DFT results

1. TiSi2 (Cmcm), unsupported 0.71-nm-thick nanosheet with (001) faces, made, 4-atomic-layer-thick film: r2SCAN meta-GGA density of states at the Fermi level 0.470 states/(eV atom)
2. Ru2Al3 (I4/mmm), free-standing 0.75 nm diameter [100] nanowire, 10 atoms per repeat, as Al6Ru4: PBEsol + non-self-consistent spin-orbit coupling on rescaled r2SCAN geometries (remark: functionals differ widely on its moments; run without spin, though it may be magnetic) density of states at the Fermi level 0.949 states/(eV atom)